{"compound": "Cr11Se18(001) slab", "space_group": "P2/m, No. 10", "system": "slab: large", "method": "RPBE", "adsorption energy of atomic hydrogen at the GGA-RPBE level [eV]": -0.19, "energy of adsorption of OH (GGA-RPBE) [eV]": 0.94, "RPBE ΔΔE_ads (H − OH) [eV]": -1.13}
{"compound": "TiPt5Cu4", "space_group": "Cmmm, No. 65", "system": "slab: large", "method": "RPBE", "adsorption energy of atomic hydrogen at the GGA-RPBE level [eV]": 0.02, "energy of adsorption of CO (GGA-RPBE) [eV]": -0.82, "RPBE ΔΔE_ads (H − CO) [eV]": 0.84}
{"compound": "Zn8TeSe7", "space_group": "F-43m", "system": "(110) surface", "method": "RPBE", "adsorption energy of atomic hydrogen at the GGA-RPBE level [eV]": 1.82}
{"compound": "Heusler Cu2TiIn(110) slab", "system": "slab: large", "method": "RPBE", "adsorption energy of atomic hydrogen at the GGA-RPBE level [eV]": -0.49}
{"compound": "TiNi5Te2(001) slab", "space_group": "I4/mmm, No. 139", "system": "slab: large", "method": "RPBE", "adsorption energy of atomic hydrogen at the GGA-RPBE level [eV]": 0.32}
{"compound": "FeNi6Al(112) slab", "space_group": "P4/mmm, No. 123", "method": "RPBE", "adsorption energy of atomic hydrogen at the GGA-RPBE level [eV]": -0.64, "energy of adsorption of OH (GGA-RPBE) [eV]": -0.25, "RPBE ΔΔE_ads (H − OH) [eV]": -0.38}
{"compound": "m-Nb12O29(001) slab", "method": "RPBE", "adsorption energy of atomic hydrogen at the GGA-RPBE level [eV]": 0.54}
{"compound": "LiNiSi(001) slab", "space_group": "P4/nmm, No. 129", "method": "RPBE", "adsorption energy of atomic hydrogen at the GGA-RPBE level [eV]": 0.05, "energy of adsorption of CO (GGA-RPBE) [eV]": -0.28, "RPBE ΔΔE_ads (H − CO) [eV]": 0.33}
{"compound": "Y2Co3NiGe4(001) slab", "space_group": "P-4m2, No. 115", "system": "slab: large", "method": "RPBE", "adsorption energy of atomic hydrogen at the GGA-RPBE level [eV]": -0.12, "adsorption energy of atomic nitrogen at the GGA-RPBE level [eV]": -0.23, "ΔE_H* − ΔE_N* (RPBE) [eV]": 0.10}
{"compound": "LiNiSn(011) slab", "space_group": "Pmmn, No. 59", "method": "RPBE", "adsorption energy of atomic hydrogen at the GGA-RPBE level [eV]": -0.37}
{"compound": "MnV2O4", "space_group": "Fd-3m", "system": "(100) surface, slab: large", "method": "RPBE", "adsorption energy of atomic hydrogen at the GGA-RPBE level [eV]": -0.70}
{"compound": "Ta8Nb8InSe7(001) slab", "space_group": "P4mm, No. 99", "system": "slab: large", "method": "RPBE", "remark": "relaxed again to a c axis 29% longer than its try's", "adsorption energy of atomic hydrogen at the GGA-RPBE level [eV]": 0.24, "adsorption energy of atomic nitrogen at the GGA-RPBE level [eV]": -1.29, "ΔE_H* − ΔE_N* (RPBE) [eV]": 1.53}
{"compound": "Ti2CN(10-14) slab", "space_group": "R-3m, No. 166", "system": "slab: large", "method": "RPBE", "adsorption energy of atomic hydrogen at the GGA-RPBE level [eV]": 0.14}
{"compound": "Ba3Fe3N5", "space_group": "P-1", "system": "(100) surface", "method": "RPBE", "adsorption energy of atomic hydrogen at the GGA-RPBE level [eV]": -0.17}
{"compound": "Sc2Ta4Al7(0001) slab", "space_group": "R-3m, No. 166", "method": "RPBE", "adsorption energy of atomic hydrogen at the GGA-RPBE level [eV]": -0.36}
{"compound": "FeRuSi2(100) slab", "space_group": "P2_1, No. 4", "method": "RPBE", "adsorption energy of atomic hydrogen at the GGA-RPBE level [eV]": -0.30}
{"compound": "NaTi9Ta4NS25(0001) slab", "space_group": "P3, No. 143", "system": "slab: large", "method": "RPBE", "remark": "relaxed again to a c axis 11% longer than its try's", "adsorption energy of atomic hydrogen at the GGA-RPBE level [eV]": -0.26}
{"compound": "Ni4CdGa3Pb(001) slab", "space_group": "P4/nmm, No. 129", "system": "slab: large", "method": "RPBE", "remark": "relaxed again to a volume 10% larger than its try's", "adsorption energy of atomic hydrogen at the GGA-RPBE level [eV]": 0.65}
{"compound": "Li5InO4(101) slab", "space_group": "Pmmn, No. 59", "method": "RPBE", "remark": "relaxed again to a volume 8% larger than its try's", "adsorption energy of atomic hydrogen at the GGA-RPBE level [eV]": 0.28}
{"compound": "Ni2Pt7Zn7Ga2(331) slab", "space_group": "Cmmm, No. 65", "system": "slab: large", "method": "RPBE", "adsorption energy of atomic hydrogen at the GGA-RPBE level [eV]": -0.25, "adsorption energy of atomic sulfur at the GGA-RPBE level [eV]": -1.14, "ΔE_H* − ΔE_S* (RPBE) [eV]": 0.90}
{"compound": "Sc2GeSe(10-14) slab", "space_group": "R-3m, No. 166", "method": "RPBE", "adsorption energy of atomic hydrogen at the GGA-RPBE level [eV]": 0.10}
{"compound": "Ta16Au3C8Sb3(010) slab", "space_group": "Imm2, No. 44", "system": "slab: large", "method": "RPBE", "adsorption energy of atomic hydrogen at the GGA-RPBE level [eV]": 0.39}
{"compound": "Pt6InGa5", "space_group": "Pmmn", "system": "(001) surface", "method": "RPBE", "adsorption energy of atomic hydrogen at the GGA-RPBE level [eV]": -0.10, "adsorption energy of atomic sulfur at the GGA-RPBE level [eV]": 0.26, "ΔE_H* − ΔE_S* (RPBE) [eV]": -0.36}
{"compound": "LiMg3Ir2GaGe(0001) slab", "space_group": "P-3m1, No. 164", "system": "slab: large", "method": "RPBE", "adsorption energy of atomic hydrogen at the GGA-RPBE level [eV]": -0.39, "energy of adsorption of CH3 (GGA-RPBE) [eV]": 0.96, "RPBE ΔΔE_ads (H − CH3) [eV]": -1.34}
{"compound": "HfMo6S8", "space_group": "R-3", "system": "(10-11) surface", "method": "RPBE", "adsorption energy of atomic hydrogen at the GGA-RPBE level [eV]": 0.66}
{"compound": "LaFe2Si2(001) slab", "space_group": "I4/mmm, No. 139", "method": "RPBE", "adsorption energy of atomic hydrogen at the GGA-RPBE level [eV]": -0.19, "energy of adsorption of CH3 (GGA-RPBE) [eV]": 0.67, "RPBE ΔΔE_ads (H − CH3) [eV]": -0.85}
{"compound": "Tm6MgS8(100) slab", "space_group": "Fm-3m, No. 225", "method": "RPBE", "adsorption energy of atomic hydrogen at the GGA-RPBE level [eV]": -0.19}
{"compound": "Hf5Zr3N2", "space_group": "Ibam", "system": "(021) surface", "method": "RPBE", "adsorption energy of atomic hydrogen at the GGA-RPBE level [eV]": -0.68}
{"compound": "Ho16Ga31Sb(101) slab", "space_group": "Cm, No. 8", "method": "RPBE", "adsorption energy of atomic hydrogen at the GGA-RPBE level [eV]": -0.21}
{"compound": "Cs2PtAu2(010) slab", "space_group": "Cmce, No. 64", "system": "slab: large", "method": "RPBE", "remark": "relaxed again to a b axis 11% longer than its try's", "adsorption energy of atomic hydrogen at the GGA-RPBE level [eV]": 0.05, "energy of adsorption of CO (GGA-RPBE) [eV]": -0.96, "RPBE ΔΔE_ads (H − CO) [eV]": 1.02}
{"compound": "Ta4N5", "space_group": "I4/m", "system": "(310) surface, slab: large", "method": "RPBE", "adsorption energy of atomic hydrogen at the GGA-RPBE level [eV]": 0.02}
{"compound": "La3GeTe2(001) slab", "space_group": "Immm, No. 71", "method": "RPBE", "adsorption energy of atomic hydrogen at the GGA-RPBE level [eV]": 0.03}